Q: What does GGA-PBEsol give for antisite mixing between the sublattices of Al2 Cu1 in I4/mcm, No. 140 (S_LRO = 0.51, versus 1 for the ordered crystal and 0 for random site occupancy) (remark: the lattice partly rebuilt itself on relaxing; a cell changed shape, which a film might not allow)?
A: The root-mean-square displacement of the atoms from their lattice sites is 0.62 Å and the largest principal strain against the perfect crystal at equal volume (in any cell, uncertain by up to 2 points) is 3.6 %.

Q: What does PBEsol ΔSCF on r2SCAN+rVV10 geometries give for a C atom (in C2H6NSi; bonded to 3 H and N; one of 2 alike) of reacted SiH3(NMe2) (split into C2H7NSi (on Ru) and 2 × H (on Ru)) on Ru(0001), with a quarter layer of O in hcp hollows (2×2) (coverage 0.99 per nm²) (remark: its lab check passed, but had no case like this; other products may be lower; the hole is probably overscreened in this small cell)?
A: The core-level C 1s binding energy (from the Fermi level, calibrated to one measured line) is 285.88 eV.

Q: What does rev-vdW-DF2 give for the band of the O-H stretch of hydrogen-bonded OH bonded to Si (the 3rd highest in wavenumber of 3 such; one mode per cell) at the reacting site before the step O-H* + HfCl4 → O-HfCl3* + HCl on amorphous SiO2 with 4.1 OH/nm² (in-plane cell area of 1.5 nm²) (remark: one small patch, and a learned potential made the glass)?
A: The mean length of the stretching bonds is 0.985 Å.

Q: What does r2SCAN+rVV10 give for tetragonal (P42/nmc) HfO2 with La on 6.25% of the cation sites, Si on 3.12% of the cation sites and compensating vacancies on 1.56% of the O sites (stress-free, one quasi-random Hf29La2SiO63 cell) (remark: the tetragonal cell is distorted, and is tetragonal only on average)?
A: The mean Bader charge of La is 2.15 e, the mean Bader charge of Hf is 2.73 e, the mean Bader charge of Si is 3.30 e and the mean Bader charge of O is -1.38 e.

Task: estimate the PBE0-D3(BJ)//ωB97X-D3(BJ) result for gaseous AlH2(NEt2) (name: (diethylamido)dihydridoaluminium).
Answer: vertical ionization energy 8.20 eV

Task: estimate the HSE06 (relaxed in HSE06) result for the nitrogen-on-oxygen substitutional defect in amorphous indium-gallium-zinc oxide (In:Ga:Zn molar ratio of 5:1:6) (at an O site with original In–O bond lengths of 1.99, 2.19, 2.20 and 2.24 Å) (remark: a learned potential made the glass; not checked against measurements, and a related check on crystals missed; one site in one model).
Answer: reaction energy of filling the O vacancy (negative if favourable) (from ½N2, charge 0 when empty and -1 when filled, Fermi level at the conduction band minimum) 0.81 eV and reaction energy of filling the O vacancy (negative if favourable) (from ½N2, charge +2 when empty and -1 when filled, Fermi level at the conduction band minimum) 0.79 eV

Q: What does B3LYP-D4/C-PCM give for the aqueous cleavage of the Sc-N bond of Sc(OH)2(H2O)-NHSc(OH)2(H2O) (a cluster model of ScN) by OH⁻ (3 further explicit waters, etchant at 1 mol/L, hydrolysis) (remark: this method missed its lab check; the metal has fewer neighbors than in many solids, so may react far more easily than its film; the metal may hold too few waters; ωB97M-V's barriers on metals are below measured ones; forms with a further bridge, which can be much lower, were left out)?
A: The Gibbs energy rise at 25 °C (between the two points that set ωB97M-V's barrier) is 38.7 kJ/mol.

Q: What does rev-vdW-DF2 give for chain-C6 adsorbed on Ir(111) (chain-C6: a chain of bare carbon atoms)?
A: The net Bader charge on the adsorbate is -0.84 e, the work function change on adsorption (one adsorbate per 1.03 nm²) is -0.19 eV and the highest harmonic wavenumber of the adsorbate is 1816 cm-1.

Task: estimate the HSE06 on r2SCAN geometries result for a recoil event initiated on the germanium sublattice of Ge in Fd-3m, No. 227 (struck atom bonded to 4 Ge, 51.4 eV transferred, single event, 144 atoms per cell, 0 K, initial momentum along [-0.04 -0.73 1], 35° off the direction to a bonded atom, Ge lying 4.0 Å downrange at a lateral offset of 0.6 Å) (remark: not checked against measurements).
Answer: energy stored in the relaxed damage 6.45 eV

Q: What does ωB97X-D3(BJ) give for Ta(CH3)3Cl2 + SiH2 → Ta(SiH2Cl)(CH3)3Cl (insertion, gas phase) (remark: the bond is only partly broken in the product)?
A: The Hirshfeld charge on the Ta in the product is 0.53 e and the Hirshfeld charge on the Si in the product is 0.19 e.

Task: estimate the GGA-PBEsol result for the band of the antisymmetric N-H stretch of weakly hydrogen-bonded NH2 bonded to Ga (6 modes per cell) on GaN(10-10) slab with a single H adsorbed on every top-layer N and a single NH2 on every top-layer Ga (in-plane cell area of 1.0 nm²).
Answer: harmonic wavenumber (intensity-weighted mean) 3434 cm-1

Q: What does RPBE on rescaled r2SCAN geometries give for a freestanding 0.99-nm-diameter nanowire oriented along the [111] direction of Nb in Im-3m, No. 229 (12-atom repeat unit, axial transport at 300 K) (remark: not checked against measurements; the relaxation wasn't fully converged; functionals differ widely on its moments)?
A: The ballistic conductance is 13.1 G₀, the ballistic conductance per cross-sectional area is 1.32 ×10¹⁵ S/m², the ratio to the bulk's ballistic conductance per area is 0.716 and the ratio to the bulk's conductivity (at the same constant relaxation time) is 0.431.

Task: estimate the r2SCAN-D4/SMD//B3LYP-D4 result for the aqueous reaction H2O2 + Si(OH)2(OSiH3)2 → Si(OH)2(OOH)(OSiH3) + SiH3(OH) (undissociated molecules at 1 mol/L in pure water, no explicit solvent) (remark: checked against only a few measurements).
Answer: Gibbs energy of reaction at 25 °C 28.0 kJ/mol

Q: What does RPBE give for Co on Ru's site in B2 RuAl in Pm-3m (remark: not checked against measurements)?
A: The isotropic principal value of the elastic dipole (positive if it expands the crystal) is -3.8 eV.

Task: estimate the HISS result for a H–H defect pair (H_i–H_i) in 4H-SiC (N↑ − N↓ equivalent to 1 μB at q = -1 and 0 μB at q = -2) (remark: one charge is never the lowest (negative U); the pair isn't bound at some charges; from an extrapolated curve; such barriers missed their lab check, and real ones can be far lower).
Answer: classical capture barrier from the configuration-coordinate curves (hole capture at charge -2) 0.61 eV

Task: estimate the r2SCAN+rVV10//rev-vdW-DF2 result for the reaction CH3CHCHC* → CH2CHCHC* + H* on Si-terminated ZrSi2(021) (axes c < a < b) (remark: not checked against measurements).
Answer: reaction energy (each species adsorbed separately) -0.33 eV